| Formula | Symmetry | System | Functional | Remark | Result |
|---|---|---|---|---|---|
| PdSi | Pnma, orthorhombic | cleavage fracture on (100) planes, MnP structure type (lattice constants b < a < c), non-planar cut whose two sides interpenetrate by 0.03 Å, symmetric Pd termination | r2SCAN+rVV10 on r2SCAN geometries | not checked against measurements | relaxed work of separation W_sep in the 1×1 surface cell (both surfaces combined) 3.72 J/m^2 |
| amorphous 2:1:3 indium-gallium-zinc oxide | - | O atom (bonded to 2 In and 2 Zn; 3.66 Å from the defect) at an O vacancy (charge +2; the missing O was bonded to 3 In and 1 Ga; nearest metals In at 2.2 Å, In at 2.3 Å, In at 2.5 Å, Ga at 2.6 Å and Ga at 3.1 Å) | HSE06 on r2SCAN geometries | such values missed their lab check; a learned potential made the glass; the sign means little, as η is near 1 | C_Q (e²qQ/h) of ¹⁷O 3.11 MHz |
| amorphous 1:4:1 indium-gallium-zinc oxide | - | O atom (neighbours Ga at 1.83 Å (which has 4 O), Ga at 1.92 Å (5 O), In at 2.12 Å (6 O); 3.65 Å from the defect) at an O vacancy (charge 0; the missing O was bonded to 1 In and 2 Ga; nearest metals In at 1.2 Å, Ga at 1.6 Å, Ga at 3.2 Å, Ga at 3.3 Å and Ga at 3.4 Å) | r2SCAN ΔSCF | not checked against measurements; a learned potential made the glass; includes a lasting rearrangement of the glass | ΔBE(O 1s) relative to the O mean in the defect-free film 0.14 eV |
| breaking of the Si-N bond in a cluster model of SiCN, Si(CH3)3-NHSiH3, on reaction with H2PO4⁻ in the aqueous phase | - | 3 additional explicit water molecules, 1 M etchant, direct pathway without adduct formation | PBE0-D3(BJ)/SMD//B3LYP-D4 | this method missed its lab check; the change with temperature is unreliable; ωB97M-V's Si-N barriers are far below those from measured etch rates | per-bond log10 TST rate (rate in s⁻¹) for 1 M etchant at T = 80 °C -1.7; per-bond log10 TST rate (rate in s⁻¹) for 1 M etchant at T = 160 °C -0.8 |
| α-AlF3(01-12) with one added AlF3 unit | - | ligand transfer F* + SiHCl(CH3)2 → Cl* + SiHF(CH3)2, which hands Cl to the added Al atom (originally bonded to 5 F), 1.92 nm² cell | r2SCAN+rVV10 | not checked against measurements | energy of the most stable bound configuration located relative to reactants at infinite separation -1.70 eV; E(separated products) − E(most strongly bound state found) 1.62 eV |
| clean tetragonal SrTiO3(001) with TiO2 as the outermost layer | - | etch step *OH + *OH → *O + H2O(g) (H2O forming from OH and a neighbouring OH; once the site has reacted with 2 HCl), surface area of 1.21 nm² per cell | transition-state theory on r2SCAN+rVV10 | not checked against measurements; the initial surface may have a lower form; the products lie above the transition state | log10(k [s⁻¹]) of the activated step at 25 °C -0.7; log10(k [s⁻¹]) of the activated step at 250 °C 5.1; log10(k [s⁻¹]) of the activated step at 600 °C 8.2 |
| a-InZnO (In:Zn = 5:1) | - | H atom (of a hydroxyl; nearest O at 0.981 and 1.88 Å; its O has In at 2.16 Å (which has 6 O), In at 2.25 Å (5 O)) at interstitial H (charge +1; as a hydroxyl; nearest metals In at 2.6 Å, In at 2.6 Å, In at 2.6 Å, In at 2.8 Å and In at 3.4 Å) | r2SCAN | such values missed their lab check, which had only other elements; a learned potential made the glass | ²H quadrupole coupling constant C_Q 0.247 MHz; EFG asymmetry parameter η 0.07 |
| monoclinic HfO2 | P21/c | vacancy of Hf next to interstitial H, net spin 0 μB at charge +1 and 1 μB at charge 0, in a metastable form at charge 0 | HSE06 | a lower electronic state was found; the carrier changes its orbital on the way; one vibration describes it poorly; the host also self-traps holes; such barriers missed their lab check, and real ones can be far lower | hole capture barrier Eb (classical, CCD, initial charge state q = 0) 0.13 eV; Marcus barrier height for hole trapping at the defect with charge 0 0.17 eV |